According to PBE0-D3(BJ)//ωB97X-D3(BJ), the gas-phase dissociation ZnMe2(NCMe) → ZnMe2 + MeCN (NCMe: acetonitrile) (remark: not checked against measurements) has a bond dissociation energy at 0 K of 0.15 eV. According to ωB97M-V//ωB97X-D3(BJ), the gas-phase dissociation AuMe2(PMe3) → AuMe2 + PMe3 (remark: not checked against measurements) has a bond dissociation energy at 0 K of 1.12 eV. According to ωB97M-V//ωB97X-D3(BJ), vapor-phase Zn(OH) splitting into one zinc atom and OH (remark: not checked against measurements) has a bond dissociation energy at 0 K of 1.74 eV. According to r2SCAN-D4//ωB97X-D3(BJ), the gas-phase dissociation Hf(iPr)(OMe)3 → Hf(iPr)(OMe)2 + OCH3 (remark: not checked against measurements) has a bond dissociation energy at 0 K of 5.17 eV. At the ωB97M-V//ωB97X-D3(BJ) level, the gas-phase dissociation AlH(OtBu) → Al(OtBu) + H (remark: not checked against measurements) shows a bond dissociation energy at 0 K of 1.28 eV. At the PBE0-D3(BJ)//ωB97X-D3(BJ) level, the reaction SeCl(NCO)(g) → SeCl(g) + NCO(g) (remark: not checked against measurements) shows a bond dissociation energy at 0 K of 2.50 eV. According to PBE0-D3(BJ)//ωB97X-D3(BJ), the gas-phase dissociation AlEtCl → AlEt + Cl (remark: not checked against measurements) has a bond dissociation energy at 0 K of 3.79 eV. At the B2GP-PLYP-D3(BJ)//ωB97X-D3(BJ) level, the gas-phase dissociation PH2(SH) → PH(SH) + H (remark: not checked against measurements) shows a bond dissociation energy at 0 K of 3.09 eV. According to ωB97M-V//ωB97X-D3(BJ), the gas-phase dissociation ZnEt(SH) → ZnEt + SH (remark: not checked against measurements) has a bond dissociation energy at 0 K of 3.67 eV. According to ωB97M-V//ωB97X-D3(BJ), F atom loss from gaseous SnF<sub>2</sub>(NH<sub>2</sub>)<sub>2</sub> to form SnF(NH<sub>2</sub>)<sub>2</sub> (remark: not checked against measurements) has a bond dissociation energy at 0 K of 4.88 eV. At the ωB97M-V//ωB97X-D3(BJ) level, the gas-phase dissociation ZrClBr → ZrCl + Br (remark: not checked against measurements; a ground state's spin is unsure) shows a bond dissociation energy at 0 K of 4.62 eV. At the CCSD(T)//ωB97X-D3(BJ) level, the gas-phase dissociation Cu(OiPr) → Cu + OiPr (remark: not checked against measurements) shows a bond dissociation energy at 0 K of 2.90 eV.